DFT results

monoclinic Y2Si4CN6 in P21/c was studied in r²SCAN, where its electron mass (at 12° from a) equals 1.1 m_e, its electron mass (along b) equals 2.1 m_e and its electron mass (at 12° from the normal to the ab plane) equals 4.0 m_e.
Li2MgHgI6 in R3 was studied in r2SCAN+rVV10, where its electron mass (in the ab plane) equals 0.79 m_e and its electron mass (along c) equals 11 m_e.
Within r2SCAN+U, hexagonal BaCo(CO3)F2 in P63 is found to have an electron mass (in the ab plane) of 6.0 m_e.
Within r2SCAN+rVV10, orthorhombic FrCuMgSe2 in Cmme is found to have an electron mass (along b) of 0.38 m_e, an electron mass (along c) of 0.38 m_e and an electron mass (along a) of 0.45 m_e.
La2SiAt2 in P-3m1 was studied in r2SCAN+rVV10, where its electron mass (in the ab plane) equals 0.29 m_e and its electron mass (along c) equals 1.5 m_e.
mullite-type LaMn2O5 was studied in r2SCAN+U, where its electron mass (along c) equals 2.5 m_e and its electron mass (along a) equals 19 m_e.
Within r2SCAN+rVV10, monoclinic In(TeO3)Cl in P21/c is found to have an electron mass (at 9° from [101]) of 0.64 m_e, an electron mass (along [10−1]) of 0.88 m_e and an electron mass (along b) of 5.4 m_e.
Within r2SCAN+rVV10, Ba2GaAsTe5 in Pnma is found to have an electron mass (along b) of 0.27 m_e, an electron mass (along a) of 0.36 m_e and an electron mass (along c) of 0.69 m_e.
Within r2SCAN+rVV10, rhombohedral Ba4HfS6 in R-3c is found to have an electron mass (in the ab plane) of 11 m_e and an electron mass (along c) of 0.58 m_e.
GdInO3 in P63cm was studied in r²SCAN, where its electron mass (in the ab plane) equals 0.39 m_e and its electron mass (along c) equals 0.42 m_e.
Within r2SCAN+rVV10, tetragonal C6H4MoN6O8Zn2 in I-42m is found to have an electron mass (in the ab plane) of 22 m_e and an electron mass (along c) of 24 m_e.
Within r2SCAN+rVV10, Rb3Ho2ErTe6 in C2/m is found to have an electron mass (along b) of 0.41 m_e, an electron mass (along a) of 0.41 m_e and an electron mass (normal to the ab plane) of 0.71 m_e.
Within r2SCAN+rVV10, orthorhombic Rb2AgSb in Cmcm is found to have an electron mass (along c) of 0.25 m_e, an electron mass (along a) of 0.62 m_e and an electron mass (along b) of 0.87 m_e.
Within r²SCAN, Zn2Ge2AsP3 in C2 is found to have an electron mass (at 21° from the normal to the bc plane) of 0.29 m_e, an electron mass (at 21° from c) of 0.36 m_e and an electron mass (along b) of 0.38 m_e.
NaBi2USe6 in R3 was studied in r2SCAN+rVV10, where its electron mass (in the ab plane) equals 6.5 m_e and its electron mass (along c) equals 6.5 m_e.
Within r²SCAN, tetragonal aluminium oxyfluoride (AlOF) in P41212 is found to have an electron mass (in the ab plane) of 0.47 m_e and an electron mass (along c) of 0.43 m_e.
Within r2SCAN+rVV10, TlErS2 in R-3m is found to have an electron mass (in the ab plane) of 1.1 m_e and an electron mass (along c) of 0.68 m_e.
Within r2SCAN+rVV10, monoclinic C2H6Br2SSe in P21/c is found to have an electron mass (at 7° from c) of 0.96 m_e, an electron mass (along b) of 4.2 m_e and an electron mass (at 7° from the normal to the bc plane) of 8.8 m_e.
monoclinic RbPu2SbS8 in Cm was studied in r2SCAN+rVV10, where its electron mass (at 2° from a) equals 4.1 m_e and its electron mass (at 2° from the normal to the ab plane) equals 30 m_e.
Within r2SCAN+rVV10, rhombohedral Rb4Np3PuS8 in R-3m is found to have an electron mass (in the ab plane) of 6.0 m_e.
Within r2SCAN+rVV10, hexagonal potassium disulfide (K2S2) in P-62m is found to have an electron mass (in the ab plane) of 1.8 m_e and an electron mass (along c) of 0.21 m_e.
Tl2SeBr4Cl2 in I4/mmm was studied in r2SCAN+rVV10, where its electron mass (in the ab plane) equals 0.37 m_e and its electron mass (along c) equals 0.57 m_e.
Within r²SCAN, tetragonal Be2SeS in P-4m2 is found to have an electron mass (in the ab plane) of 0.43 m_e and an electron mass (along c) of 0.25 m_e.
K2LiAlH6 in R-3m was studied in r²SCAN, where its electron mass (in the ab plane) equals 0.41 m_e and its electron mass (along c) equals 0.61 m_e.
orthorhombic BaHgSe2 in Pmc21 was studied in r2SCAN+rVV10, where its electron mass (along a) equals 0.20 m_e, its electron mass (along b) equals 0.51 m_e and its electron mass (along c) equals 0.73 m_e.
Within r2SCAN+rVV10, orthorhombic SrIn2Se4 in Fddd is found to have an electron mass (along a) of 0.15 m_e, an electron mass (along b) of 0.33 m_e and an electron mass (along c) of 0.33 m_e.
Ni3MoO4(TeO3)2 in P212121 was studied in r2SCAN+U, where its electron mass (along a) equals 6.3 m_e and its electron mass (along b) equals 22 m_e.
monoclinic TlSbF4 in P21/c was studied in r²SCAN, where its electron mass (at 4° from the normal to the ab plane) equals 0.65 m_e, its electron mass (at 4° from a) equals 1.1 m_e and its electron mass (along b) equals 4.8 m_e.
monoclinic tantalum oxynitride (TaON) in C2/m was studied in r²SCAN, where its electron mass (along b) equals 0.63 m_e, its electron mass (at 21° from the normal to the ab plane) equals 1.4 m_e and its electron mass (at 21° from a) equals 5.4 m_e.
Within r2SCAN+rVV10, monoclinic CsTlGeSeS2 in C2/m is found to have an electron mass (along [10−1]) of 0.81 m_e, an electron mass (along b) of 1.1 m_e and an electron mass (at 21° from the normal to the ab plane) of 1.9 m_e.
Within r2SCAN+U+rVV10, monoclinic Ge2VBr6 in C2/m is found to have an electron mass (along b) of 0.36 m_e, an electron mass (at 28° from [101]) of 0.59 m_e and an electron mass (at 13° from [10−1]) of 4.9 m_e.
Within r2SCAN+rVV10, tetragonal Ca8As5Cl in I-4 is found to have an electron mass (in the ab plane) of 2.1 m_e and an electron mass (along c) of 0.31 m_e.